Calculated properties

* gas-phase dissociative ionization e⁻ + BMe2(Me-amd) → BMe(Me-amd)⁺ + CH3 + 2 e⁻, Me-amd: N,N'-dimethylacetamidinato: CCSD(T)//ωB97X-D3(BJ) (remark: not checked against measurements) thermochemical threshold energy at 0 K 8.57 eV
* HF2⁻-induced splitting of MoO2(OH)-OMoO2OH (MoO3 model cluster) at its Mo–O bond under aqueous conditions, 1 M etchant, 2 more waters treated explicitly, bond from the metal to the incoming group forms first: r2SCAN-D4/SMD//B3LYP-D4 (remark: this method missed its lab check; the change with temperature is unreliable; the metal has fewer neighbors than in many solids, so may react far more easily than its film; the metal may hold too few waters; ωB97M-V's barriers on metals are below measured ones; forms with a further bridge, which can be much lower, were left out) log10 of the Eyring rate per bond in s⁻¹ (80 °C, 1 mol/L of etchant) 8.6
* S_Si–H near the interface of HfO2/SiO2 on Si0.75Ge0.25(001) biaxially strained to Si, d = 2.5 Å into Si0.75Ge0.25, measured from interface 1 (SiO2 on the upper (001) face of Si0.75Ge0.25): HSE06 hybrid DFT (remark: one site in one model; includes a wider rearrangement of the stack; not checked against measurements) binding energy (positive if bound) relative to interstitial H 6.6 Å into the Si0.75Ge0.25 (Fermi level at the VBM of Si0.75Ge0.25) 1.57 eV, binding energy (positive if bound) relative to interstitial H 6.6 Å into the Si0.75Ge0.25 (Fermi level at mid-gap of Si0.75Ge0.25) 2.06 eV, binding energy (positive if bound) relative to interstitial H 6.6 Å into the Si0.75Ge0.25 (Fermi level at the CBM of Si0.75Ge0.25) 1.63 eV
* gas-phase dissociation YCp2Br⁺ → YCp2⁺ + Br: ωB97M-V//ωB97X-D3(BJ) (remark: not checked against measurements) dissociation energy at 0 K 1.42 eV
* a-InGaZnO (In:Ga:Zn = 2:1:3), H atom (of a hydroxyl; nearest O at 0.987 and 1.84 Å; its O has Ga at 2.02 Å (which has 6 O), Zn at 2.08 Å (4 O)) at interstitial H (charge +1; as a hydroxyl; nearest metals Zn at 2.3 Å, Ga at 2.5 Å, Ga at 2.6 Å, In at 2.6 Å and In at 2.9 Å): HSE06 on r2SCAN geometries (remark: such values missed their lab check, which had only other elements; a learned potential made the glass) quadrupole coupling C_Q of ²H 0.227 MHz, field-gradient asymmetry η 0.03
* 4H-SiC in P6_3mc, no. 186, H in an interstitial position complexed with O in an interstitial position (H_{i}–O_{i}), total magnetic moment 1 μB for q = 0 and 0 μB for q = -1, metastable configuration at q = -1: r2SCAN meta-GGA (remark: one charge is never the lowest (negative U); one charge would lose its carrier to a band) mass-weighted displacement ΔQ between the charge states (0/-1) 2.12 amu^½ Å, largest displacement of an atom between the charge states (0/-1) 0.31 Å
* O vacancy whose neighbors include 2 N in place of 2 O, near the interface of a-HfO2 on a-SiO2, 0.3 Å deep in a-HfO2, measured from interface 1: r2SCAN meta-GGA (remark: one site in one model; a metastable level in HSE06; includes a wider rearrangement of the stack; the same calculation in HSE06 missed its lab check) transition level above valence band of amorphous HfO2 (+1/0) 0.60 eV, transition level above valence band of amorphous HfO2 (0/-1) 4.30 eV, transition level above valence band of amorphous HfO2 (-1/-2) 3.32 eV
* the reaction Mo(acac)3* + O* → Mo(acac)2* + CH3C(O)2CHC(CH3)O* on Mo(110) precovered with 6.8 O per nm², 1.75 nm² cell, acac: acetylacetonate: r2SCAN+rVV10//rev-vdW-DF2 (remark: the same calculation in rev-vdW-DF2 missed its lab check on clean surfaces' barriers; a lower path, on which other bonds change too, may exist; the clean surface's cell may differ in width; the clean surface's value is doubtful) energy of the transition state less that on the clean surface, both relative to the gas 1.94 eV
* aqueous-phase Si–O bond scission by H3PO4 + H3O⁺ in the SiO2 model cluster SiF3-OSiH3, microsolvated by 3 additional H2O, c(preassociated etchant) = 1 mol/L, associative path: ωB97M-V/SMD//B3LYP-D4 (remark: this method missed its lab check) electronic energy of the reactant complex relative to the separated reactants -38.4 kJ/mol, electronic energy of the first transition state relative to the separated reactants (Si-O forms) -28.3 kJ/mol, electronic energy of the second transition state relative to the separated reactants (H transfer) -15.8 kJ/mol, electronic energy of the second intermediate relative to the separated reactants (adduct) -19.5 kJ/mol, electronic energy of the product complex relative to the separated reactants -40.2 kJ/mol
* wurtzite AlN in P63mc, Ge on Al's site next to O on N's site, charge +1, spin 1/2, about Cs symmetry, nucleus: Al with 4 N at 1.87 to 1.90 Å, 6.31 Å from the atom with the most spin, mean of 2 alike: HSE06 hybrid DFT (remark: this charge is never the stable one; rough, as it's sensitive to the k-mesh; the isotropic part lacks core polarization) isotropic ²⁷Al hyperfine coupling a 6.13 MHz, axial ²⁷Al hyperfine coupling b (A∥ = a + 2b) -0.14 MHz
* the aqueous cleavage of the Si-O bond of Si(OH)2-O in the ring Si(OH)2O(SiH2O)2 (a cluster model of strained SiO2) by H2F3⁻, 3 further explicit waters, etchant at 1 mol/L, associative path: r2SCAN-D4/SMD//B3LYP-D4 (remark: this method missed its lab check) Gibbs energy of the reactant complex relative to the separated reactants (25 °C) -0.9 kJ/mol, Gibbs energy of the first transition state relative to the separated reactants (Si-F forms and H transfer, 25 °C) 39.9 kJ/mol, Gibbs energy of the intermediate relative to the separated reactants (adduct, 25 °C) 17.3 kJ/mol, Gibbs energy of the second transition state relative to the separated reactants (Si-O breaks and H transfer, 25 °C) 27.3 kJ/mol, Gibbs energy of the product complex relative to the separated reactants (25 °C) -17.9 kJ/mol
* the reaction CH3NH2* → CH3NH* + H* on Al/Ru-terminated RuAl(110): optB88-vdW//rev-vdW-DF2 (remark: not checked against measurements) reaction energy (each species adsorbed separately) -0.14 eV